With RPBE, we obtain for Rh (rhodium metal) in No. 225 (isotropic in-plane tensile strain, (100) orientation, out-of-plane lattice spacing optimized) (remark: not checked against measurements; in r2SCAN an instability sets in before the peak) a theoretical biaxial strength at the first true-stress peak of 20.5 GPa and a biaxial engineering strain ε_peak corresponding to the peak stress of 9.4 %.

With DFT (PBEsol), we obtain for Al in Fm-3m (in biaxial tension in (110), equal strains in the plane, free along its normal) (remark: not checked against measurements; in r2SCAN an instability sets in before the peak) a theoretical biaxial strength at the first true-stress peak of 12.1 GPa and a biaxial engineering strain ε_peak corresponding to the peak stress of 22 %.

Calculations on Ta (tantalum) in No. 229 (isotropic in-plane tensile strain, (110) orientation, out-of-plane lattice spacing optimized) with RPBE (remark: not checked against measurements; in r2SCAN an instability sets in before the peak) yield a theoretical biaxial strength at the first true-stress peak of 14.9 GPa and a biaxial engineering strain ε_peak corresponding to the peak stress of 12 %.

Calculations on AlN in P63mc (wurtzite structure, in biaxial tension in (10-10), equal strains in the plane, free along its normal) with HSE06 on r²SCAN geometries (remark: not checked against measurements) yield an ideal biaxial strength estimated at the r2SCAN peak strain of 40.7 GPa.

Calculations on Al2O3 (aluminum oxide) in No. 167 (corundum structure, equibiaxial tensile strain in the (10-10) plane, out-of-plane stress relaxed) with DFT (PBEsol) (remark: not checked against measurements; in r2SCAN an instability sets in before the peak) yield a theoretical biaxial strength at the first true-stress peak of 33.4 GPa and a biaxial engineering strain ε_peak corresponding to the peak stress of 10.5 %.

Calculations on Si3N4 (silicon nitride) in No. 176 (β-Si3N4 structure, equibiaxial tensile strain in the (0001) plane, out-of-plane lattice relaxed) with HSE06 on r²SCAN geometries (remark: not checked against measurements) yield an ideal biaxial strength estimated at the r2SCAN peak strain of 46.6 GPa.

Calculations on NiAl (nickel monoaluminide) in No. 221 (isotropic in-plane tensile strain, (110) orientation, out-of-plane lattice spacing optimized) with DFT (PBEsol) (remark: not checked against measurements) yield a theoretical biaxial strength at the first true-stress peak of 19.3 GPa and a biaxial engineering strain ε_peak corresponding to the peak stress of 12 %.

With HSE06 on r²SCAN geometries, we obtain for SiO2 (silica) in No. 152 (α-quartz type, equibiaxial tensile strain in the (10-10) plane, relaxed along the plane normal) (remark: not checked against measurements) an ideal biaxial strength estimated at the r2SCAN peak strain of 35.6 GPa.

With RPBE, we obtain for TaN in P-6m2 (WC-type structure, in biaxial tension in (11-20), equal strains in the plane, free along its normal) (remark: not checked against measurements) a theoretical biaxial strength at the first true-stress peak of 46.5 GPa and a biaxial engineering strain ε_peak corresponding to the peak stress of 12 %.

Calculations on Si (silicon) in No. 227 (isotropic in-plane tensile strain, (111) orientation, out-of-plane lattice spacing optimized) with HSE06 on r²SCAN geometries (remark: not checked against measurements) yield an ideal biaxial strength estimated at the r2SCAN peak strain of 19.6 GPa.

With DFT (PBEsol), we obtain for LiTaO3 (lithium tantalate) in No. 161 (structure type LiNbO3, equal biaxial tensile strain parallel to (10-10), stress-free along the normal) (remark: not checked against measurements; in r2SCAN an instability sets in before the peak) a theoretical biaxial strength at the first true-stress peak of 12.9 GPa and a biaxial engineering strain ε_peak corresponding to the peak stress of 8 %.

Calculations on Mo in Im-3m (in biaxial tension in (111), equal strains in the plane, free along its normal) with DFT (PBEsol) (remark: not checked against measurements; in r2SCAN an instability sets in before the peak) yield a theoretical biaxial strength at the first true-stress peak of 40.6 GPa and a biaxial engineering strain ε_peak corresponding to the peak stress of 20 %.